Computed values

| formula | space group | case | method | result |
|---|---|---|---|---|
| tetragonal ordered Cd0.25Mg0.75O | P-4m2 | - | DFT-HSE06 | calculated band gap 3.24 eV |
| VNbMoP3 | R3 | - | DFT (LDA) | volume 14.1 Å³ per atom |
| InAl4N5 | I-4 | - | DFT-r2SCAN | shear modulus (Hill average) 113.5 GPa; Young's modulus (Hill average) 285.3 GPa; elastic constant C11 317.5 GPa; elastic constant C12 115.5 GPa; elastic constant C13 152.9 GPa |
| TaMo2W3 | P4/mmm | - | DFT-PBEsol | lowest optical phonon at the zone centre (negative if imaginary) 92.24 cm⁻¹; resistivity from phonons at 300 K (in the basal plane) 4.989 μΩ cm; resistivity from phonons at 300 K (along c) 5.434 μΩ cm; electron-phonon coupling constant λ 0.251; electrons' mean free path at 300 K 18.72 nm |
| RbY2InS4 | P-6m2 | -2% biaxial strain in the (11-20) plane | DFT-r2SCAN | static dielectric constant 16.3 |
| orthorhombic ZrSc2Se4 | Cmmm | - | DFT (LDA) | calculated band gap 0.00 eV |
| MgZnPbSnS4 | P2/m | +2.4% uniaxial strain along [010], other dimensions held | DFT-HSE06 | calculated smallest direct gap 0.732 eV |
| monoclinic Ru3Co | C2/m | - | DFT-PBEsol | density of states within about 0.2 eV of the Fermi level 1.137 states/eV per atom; mean Fermi velocity 4.444 10⁵ m/s |
| trigonal Cu2MgSrSi2 | P-3m1 | - | DFT-HSE06 | volume 18.5 Å³ per atom |
| tetragonal RuTi2Zr | P4/mmm | - | DFT-PBEsol | elastic constant C13 91.73 GPa; elastic constant C33 204.3 GPa; elastic constant C44 69.77 GPa; Drude plasma energy (mean over directions) 4.657 eV; Drude plasma energy (in the basal plane) 5.029 eV; Drude plasma energy (along c) 3.803 eV |
| AgLiIn2Se4 | I-4 | - | DD-r²SCANH | calculated smallest direct gap 2.140 eV |
| orthorhombic Sr3SeTe2 | Immm | - | DFT-PBEsol | static dielectric constant 12.1 |